Computed values

Compound; Symmetry; System; Theory; Remark; Result
3C-SiC; F-43m; -; EDIP (force field); -; energy relative to the P3m1 phase 0.00 meV atom⁻¹
CdHgSe2; P-4m2; -; r2SCAN; doubtful: it includes the strain energy of another functional's geometry; energy relative to the P3m1 phase -0.76 meV atom⁻¹
BiScO3; Pm-3m; -; SevenNet-l3i5+D3(BJ) (machine-learned potential); -; energy relative to the P3m1 phase 164.5 meV atom⁻¹
AgSn; P63/mmc; -; PBE; doubtful: it includes the strain energy of another functional's geometry; energy relative to the P3m1 phase -60.54 meV atom⁻¹
wurtzite GeC; -; B4-type starting model; SevenNet-0 (machine-learned potential); -; energy relative to the P3m1 phase 6.45 meV atom⁻¹
B2 TiCu; Pm-3m; optimized from the CsCl prototype; AM05; doubtful: it includes the strain energy of another functional's geometry; energy relative to the P3m1 phase -118.8 meV atom⁻¹
Zn2SSe; R3m; -; PET-OMAD-S (machine-learned potential); -; energy relative to the P3m1 phase -2.69 meV atom⁻¹
RuCo; Pm-3m; -; r2SCAN; doubtful: it includes the strain energy of another functional's geometry; energy relative to the P3m1 phase -13.85 meV atom⁻¹
In2PAs; P-4m2; -; PW91; -; energy relative to the P3m1 phase -8.04 meV atom⁻¹
zinc-blende ZnS; F-43m; -; Stillinger-Weber (force field); -; energy relative to the P3m1 phase 0.00 meV atom⁻¹
Cd2SeTe; P-4m2; -; PBE; -; "energy relative to the P3m1 phase -6.20 meV atom⁻¹; Hill-averaged shear modulus G_H 13.20 GPa; Young's modulus (Voigt–Reuss–Hill average) 35.57 GPa; Poisson's ratio (Voigt–Reuss–Hill average) 0.348; longitudinal sound velocity v_l (polycrystalline) 3.248 km s⁻¹"
LiAlO2; P63/mmc; -; PBE; -; energy relative to the P3m1 phase -32.92 meV atom⁻¹
InScN2; I-42d; -; PBE; doubtful: it includes the strain energy of another functional's geometry; energy relative to the P3m1 phase 23.73 meV atom⁻¹
ReRu; Pm-3m; -; RPBE; doubtful: it includes the strain energy of another functional's geometry; energy relative to the P3m1 phase 604.8 meV atom⁻¹
CdZnS2; P-4m2; -; Stillinger-Weber (force field); -; energy relative to the P3m1 phase -6.84 meV atom⁻¹